delafossite CuYO2 [R-3m, No. 166], temperature: 300, grain: 20; r2SCAN meta-GGA; lattice thermal conductivity in its best direction at 300 K by the Boltzmann equation in r2SCAN 23.61 W/(m K); mean lattice thermal conductivity with one isotope of each element at 300 K by the Boltzmann equation in r2SCAN 20.38 W/(m K); share of the heat-carrying phonons' scattering that is by four-phonon collisions at 300 K by the Boltzmann equation in r2SCAN 17 %; free path beyond which half of the heat is carried at 300 K by the Boltzmann equation in r2SCAN 133.3 nm
antiperovskite BiMg3N, temperature: 300; r²SCAN+rVV10; lattice thermal conductivity in its best direction at 300 K by the Boltzmann equation in r2SCAN 6.97 W/(m K); mean lattice thermal conductivity with one isotope of each element at 300 K by the Boltzmann equation in r2SCAN 7.11 W/(m K); share of the heat-carrying phonons' scattering that is by four-phonon collisions at 300 K by the Boltzmann equation in r2SCAN 6 %; free path beyond which half of the heat is carried at 300 K by the Boltzmann equation in r2SCAN 32.2 nm
Li6WN4 [P42/nmc]; r2SCAN meta-GGA; lattice thermal conductivity in its best direction at 300 K by the Boltzmann equation in r2SCAN 9.35 W/(m K); free path beyond which half of the heat is carried at 300 K by the Boltzmann equation in r2SCAN 56.7 nm; mean lattice thermal conductivity with one isotope of each element at 300 K by the Boltzmann equation in r2SCAN 9.51 W/(m K); share of the heat-carrying phonons' scattering that is by four-phonon collisions at 300 K by the Boltzmann equation in r2SCAN 4 %
NaLuO2 [R-3m], temperature: 300; r2SCAN meta-GGA; lattice thermal conductivity in its best direction at 300 K by the Boltzmann equation in r2SCAN 13.82 W/(m K); lattice thermal conductivity in its worst direction at 300 K by the Boltzmann equation in r2SCAN 5.08 W/(m K); ratio of the best direction's lattice thermal conductivity to the worst's at 300 K by the Boltzmann equation in r2SCAN 2.72; mean lattice thermal conductivity with one isotope of each element at 300 K by the Boltzmann equation in r2SCAN 10.91 W/(m K); mean width of the phonons, as a share of their frequency, at 300 K by the Boltzmann equation in r2SCAN 2.4 %; share of the lattice thermal conductivity that is tunnelling between modes at 300 K by the Boltzmann equation in r2SCAN 2 %